Simulation summary

At the GGA-PBE level, HfAl2CdO6 [P-3m1, #164] shows a volume of 11.5 Å³/atom.